compound  system  theory  remark  Gibbs energy of the product complex relative to the separated reactants (25 °C) [kJ/mol]
Si(NH2)2F-NHSiH3 + H3O⁺ acid hydrolysis reaction in water (Si–N cleavage, silicon nitride cluster model)  no further explicit waters, etchant at 1 mol/L, associative path  PBE0-D3(BJ)/SMD//B3LYP-D4  this method missed its lab check; with so few waters the separated reactants lie too high, so the etchant seems too reactive  -94.2
wet-etch step in which aqueous F⁻ breaks the Si-Ge bond of the SiGe cluster model SiH2(GeH3)-GeH3  associative pathway, 3 additional explicit waters, etchant concentration 1 mol/L  DLPNO-CCSD(T)/CBS//B3LYP-D4 plus ωB97M-V/SMD solvation  this method missed its lab check  -6.2
aqueous cleavage of the Si-Si bond of Si(SiH3)(CH3)(OH)-SiH3 (a cluster model of silicon with carbon) by OH⁻  associative pathway, 3 additional explicit waters, etchant concentration 1 mol/L  DLPNO-CCSD(T)/CBS//B3LYP-D4 plus ωB97M-V/SMD solvation  this method missed its lab check  -99.4
aqueous reaction Ge(OH)3-OH + HF (Ge-O bond cleavage)  associative pathway, 3 additional explicit waters, etchant concentration 1 mol/L  LC-ωPBE-D3(BJ)/SMD//B3LYP-D4  this method missed its lab check  3.6
oxidative attack of H2O2 on the Ga–As bond of the Ga(OH)2(H2O)–AsH2 cluster model of GaAs in water  1 M etchant, +3 explicit H2O, multi-step oxidation  LC-ωPBE-D3(BJ)/SMD//B3LYP-D4  this method missed its lab check; includes the metal's uptake of water; the metal may hold too few waters  -315.6
the aqueous cleavage of the Si-O bond of Si(OH)2F-OSi(OH)3 (a cluster model of SiO2) by acetic acid  3 further explicit waters, etchant at 1 mol/L, associative path  r²SCAN-D4/SMD//B3LYP-D4  this method missed its lab check  33.8
the aqueous cleavage of the B-O bond of B(OH)2-OB(OH)2 (a cluster model of B2O3) by water  3 further explicit waters, in pure water, associative path  DLPNO-CCSD(T)/CBS//B3LYP-D4 plus ωB97M-V/SMD solvation  this method missed its lab check  1.0
wet-etch step in which aqueous HF2⁻ breaks the Si-O bond of the SiO2 cluster model Si(OH)3-OSiH3  associative pathway, 2 additional explicit waters, etchant concentration 1 mol/L  DLPNO-CCSD(T)/CBS//B3LYP-D4 plus ωB97M-V/SMD solvation  this method missed its lab check  5.7
Si–O bond cleavage in SiF3-OSi(OH)2F (a cluster model of SiO2) by HF together with H3O⁺ in aqueous solution  3 extra explicit H2O, [preassociated etchant] = 1 M, associative mechanism  ωB97M-V/C-PCM//B3LYP-D4  this method missed its lab check  52.8
Zr–O bond cleavage in ZrF3-OZr(OH)3 (a cluster model of ZrO2) by HF together with H3O⁺ in aqueous solution  microsolvated by 3 additional H2O, c(preassociated etchant) = 1 mol/L, entering ligand first adds to the metal center  PBE0-D3(BJ)/SMD//B3LYP-D4  this method missed its lab check; includes the metal's uptake of water; the metal may hold too few waters; forms with a further bridge, which can be much lower, were left out  -134.0
the aqueous cleavage of the Si-Si bond of Si(OH)3-SiH3 (a cluster model of silicon) by NH2O⁻  3 further explicit waters, etchant at 1 mol/L, associative path  ωB97M-V/SMD//B3LYP-D4  this method missed its lab check  -122.8
the aqueous cleavage of the Si-Si bond of SiH2-Si on an edge of a ten-atom cage cut from silicon and capped with H, as on a (100) face (a cluster model of silicon) by OH⁻  3 further explicit waters, etchant at 1 mol/L, associative path  PBE0-D3(BJ)/SMD//B3LYP-D4  this method missed its lab check  -31.1
wet-etch step in which aqueous H2PO4⁻ breaks the Hf-O bond of the HfO2 cluster model Hf(OH)3-OHf(OH)3  3 extra explicit H2O, [etchant] = 1 M, incoming ligand coordinates to the metal first  r²SCAN-D4/SMD//B3LYP-D4  this method missed its lab check; includes the metal's uptake of water; the metal may hold too few waters; forms with a further bridge, which can be much lower, were left out  -70.5
HCl attack on a Ge(OH)3-OSiH3 cluster representing oxidized SiGe with Ge–O bond rupture in aqueous medium  3 extra explicit H2O, [preassociated etchant] = 1 M, associative mechanism  LC-ωPBE-D3(BJ)/SMD//B3LYP-D4  this method missed its lab check  16.5
aqueous-phase oxidation of SiH2(OH)-SnH3 (a cluster representing SiGeSn) at the Si-Sn bond by the HO2⁻ ion  1 M etchant, +3 explicit H2O, multi-step oxidation  LC-ωPBE-D3(BJ)/SMD//B3LYP-D4  this method missed its lab check  -455.2
the aqueous cleavage of the Si-O bond of Si(OPO(OH)2)(OSiH3)2-OSiH3 (a cluster model of SiO2) by acid hydrolysis with H3O⁺  3 further explicit waters, etchant at 1 mol/L, associative path  ωB97M-V/C-PCM//B3LYP-D4  this method missed its lab check; probably too high, as the hydronium must stay beside the bond  35.7